formula; space group; case; functional; remark; result
an isolated pair of neutral Nb and Cd atoms; -; lowest electronic state found, relative to the separate atoms; scalar-relativistic PBE0; not checked against measurements; "interatomic potential energy U(r) at r = 0.3 Å 11506.5 eV; interatomic potential energy U(r) at r = 0.35 Å 7913.4 eV; interatomic potential energy U(r) at r = 0.4 Å 5457.5 eV; interatomic potential energy U(r) at r = 0.45 Å 3870.6 eV; interatomic potential energy U(r) at r = 0.5 Å 2842.6 eV; interatomic potential energy U(r) at r = 0.6 Å 1635.1 eV"
low quartz (silica); -; nearest-neighbor Al(Si)–S(O) pair, q = +1; r2SCAN; -; "net atomic charge from Bader analysis for one O atom 3.3 Å from the center of the defect -1.66 e; net atomic charge from Bader analysis for one Si atom 3.4 Å from the center of the defect 3.23 e; net atomic charge from Bader analysis for one O atom 3.4 Å from the center of the defect -1.62 e; net atomic charge from Bader analysis for one O atom 3.5 Å from the center of the defect -1.61 e; mean Bader charge on 3 O atoms at 4.1 Å from the defect centre -1.61 e; net atomic charge from Bader analysis for one Si atom 4.3 Å from the center of the defect 3.21 e"
tungsten; Im-3m, cubic; randomly distributed B interstitials, concentration of 6.0 per 100 host sites; PBEsol; -; N(EF) 0.50 states/(eV atom)
bare amorphous InGaZnO4 substrate; -; C atom (bonded to O and 2 C) of intact adsorbed hexafluoroacetylacetone (enol), adsorbed at an areal density of 0.86/nm²; r2SCAN ΔSCF on r2SCAN+rVV10 geometries; "its lab check passed, but had no case like this; one small patch, and a learned potential made the glass; at best metastable, as a reacted form is lower; a bond of the surface opens"; C 1s core-level binding energy (CLBE, from the surface's pre-adsorption vacuum level, aligned to one measured peak) 292.79 eV
α-AlF3(01-12) carrying one AlF3 adspecies; -; reaction AlCl2* + F* + SiCl4(g) → AlCl3* + SiFCl3(g) at the added Al atom (originally bonded to 5 F), surface unit cell of 1.92 nm²; ωB97M-V//r2SCAN+rVV10; "not checked against measurements; a state may be metastable"; reaction energy ΔE for taking up the ligand -0.04 eV
gaseous Al(allyl)3; -; name: tris(allyl)aluminium; ωB97X-D3(BJ); -; zero-point vibrational energy 5.755 eV
4H-SiC; P63mc; As on Si's site next to a vacancy of C, 4H polytype, charge 0, spin 1/2, on the hexagonal site of Si and the quasi-cubic site of C, about Cs symmetry, nucleus: C with 4 Si at 1.87 to 1.91 Å, 4.8 Å from the atom with the most spin, mean of 2 alike; r2SCAN on HSE06 geometries; in a test radical the isotropic part was over 25% off the all-electron value; "isotropic HFCC for ¹³C 35.0 MHz; axial component b of the carbon-13 hyperfine tensor (A∥ = a + 2b) 3.65 MHz"
freestanding anatase-phase (I41/amd) TiO2 nanosheet with (112) faces and 6 cation layers; -; 3 HF(ads) per side per cell, cell area 29 Å²; one-shot HSE06 on r2SCAN+rVV10 orbitals and geometries; "not checked against measurements; some molecules are loosely bound and turn easily; sensitive to the arrangement of H; one-shot gaps come out too wide in this compound; the k-mesh can miss a band edge"; electron affinity from the bulk CBM, averaged over both surfaces 4.73 eV
antipolar Pbca-HfO2 with 3.12% of the host cations replaced by calcium and 1.56% of the oxygen sites left vacant to compensate; -; fully relaxed, single Hf31CaO63 SQS; r2SCAN+rVV10; not checked against measurements; theoretical E_gap (counting any defect levels) 4.3 eV
amorphous In-Ga-Zn oxide (In:Ga:Zn = 1:1:2); -; "Ga atom (bonded to 5 O; to 4 O without the defect; 2.51 Å from the defect) at interstitial H (charge -1; as a hydroxyl; nearest metals Ga at 2.5 Å, In at 2.7 Å, Ga at 2.8 Å, In at 3.0 Å and Zn at 3.1 Å)"; LAK on r2SCAN geometries; "such values missed their lab check; a learned potential made the glass; the structure isn't a minimum in HSE06; metals trap two of the electrons, and in HSE06 such forms are almost never as stable as charge +1; includes a lasting rearrangement of the glass"; ⁷¹Ga quadrupolar coupling constant C_Q -25.8 MHz
gas-phase dissociative electron attachment e⁻ + i-C3F7OCH3 → CH3OCFCF3 + CF3⁻; -; parent molecule: heptafluoroisopropyl methyl ether; ωB97M-V//ωB97X-D3(BJ); not checked against measurements; thermochemical reaction threshold ΔE(0 K) 1.99 eV
a-GaZnO (Ga:Zn = 2:1); -; "O vacancy (charge +1; the missing O was bonded to 2 Ga and 1 Zn; nearest metals Ga at 1.9 Å, Zn at 2.0 Å, Ga at 2.2 Å, Ga at 3.2 Å and Ga at 3.5 Å)"; HSE06; "not checked against measurements; a learned potential made the glass"; Eq − ½(E_(q−1) + E_(q+1)) (> 0: charge state q never stable) 0.71 eV
ReO2⁻ + OH channel of dissociative attachment to ReO2(OH) in the gas phase; -; -; CCSD(T)//ωB97X-D3(BJ); "not checked against measurements; some of this molecule's thresholds have a large triples correction"; thermochemical reaction threshold ΔE(0 K) 2.75 eV
Si(110), with one H on each top Si atom; -; GeH4 adsorbed, 1.25 nm² cell, gas at 10 Pa; transition-state theory on optB88-vdW//r2SCAN+rVV10; not checked against measurements; log10 θ_mol,eq (fractional, non-reactive) at 250 °C -8.2
reaction Ni(CH2CCH2)* → Ni* + CH2CCH2* on Ni-terminated δ-Ni2Si(100) (axes b < a < c); -; -; r2SCAN+rVV10//rev-vdW-DF2; this method puts whole depositions too far uphill; reaction energy relative to isolated adsorbed species, without coadsorbate interactions 0.27 eV
gaseous GaMe2(iBu); -; name: isobutyldimethylgallium; B2GP-PLYP-D3(BJ)//ωB97X-D3(BJ); "not checked against measurements; the ion is at best metastable"; "adiabatic electron affinity -0.13 eV; E(neutral) − E(anion) at the anion's equilibrium geometry 0.63 eV"